Formula & Symmetry & Case & Theory & Result \\
\hline
Cs$_{2}$Al$_{2}$P$_{2}$S & C2/m & (010) face, 9.9 Å thick & r2SCAN & IP 3.77 eV \\
Rb4PbBr6 & R-3c & Se substituting for Br, 8.33% Se & r2SCAN+rVV10 & calculated largest spacing between adjacent energy levels near the Fermi level 3.132 eV; calculated highest occupied to lowest unoccupied eigenvalue gap 0.432 eV \\
Nb4Cr4CN3 & Amm2 & - & OFR2 & DOS near E$_{F}$ (about ±0.4 eV) 0.410 states/eV per atom \\
KVS$_{2}$O$_{8}$ & R$\bar{3}$ & neutral point defect v$_\text{O}$ (4-fold site), 36-atom host supercell & PBEsol & average outward displacement of the defect's nearest neighbors -0.081 Å; largest displacement of a host atom 0.223 Å \\
WFe4Zn & F-43m & - & PBEsol+DMFT & largest long-lived d-shell local moment in the paramagnetic state 0.919 μ_B; largest equal-time local magnetic moment of any d shell 1.984 μ_B \\
Ca-Zn-Bi compound Ca$_{2}$Zn$_{2}$Bi$_{3}$ & P$\bar{1}$ & point defect In$_\text{Bi}$ (next to 1 Bi, 6 Ca and 1 Zn), substituted fraction x = 1/12 & r2SCAN & cell parameter a 4.527 Å; unit cell dimension b 8.783 Å; cell parameter along the c axis 10.56 Å; average nearest-neighbor distance at the 8-coordinate dopant site 3.250 Å; atomic volume change ΔΩ/Ω$_{0}$ -0.147 % \\
BaGaSbF & P4/nmm & - & r2SCAN & E$_{f}$ -1.91 eV atom⁻¹ \\
magnesium tungsten oxide MgW$_{2}$O$_{6}$ & Pmn2$_{1}$ & point defect Ca$_\text{Mg}$, substituted fraction x = 1/4 & r2SCAN & cell parameter a 7.619 Å; unit cell dimension b 5.284 Å; cell parameter along the c axis 5.285 Å; average nearest-neighbor distance at the 6-coordinate dopant site 2.436 Å; atomic volume change ΔΩ/Ω$_{0}$ 2.940 % \\